DFT results

DD-r2SCAN predicts that carbon in an interstitial position (Cᵢ) in monoclinic HfO₂ (net spin 1 μB at charge -1 and 0 μB at charge -2, in a metastable form at charge -1) (remark: one charge is never the lowest (negative U); such values missed their lab check) has a luminescence band width at 0 K for capture of an electron by the defect with charge -1 of 0.52 eV.
DD-PBE0 on r2SCAN geometries gives interstitially incorporated Al in amorphous HfO₂ (mean over cells' lowest sites) (remark: not checked against measurements; a learned potential made the glass; charge or spin leaves the guest in some cells; a charge between them is left out, as it didn't stay on the guest) a (+3/+1) charge transition level above the VBM of 4.41 eV.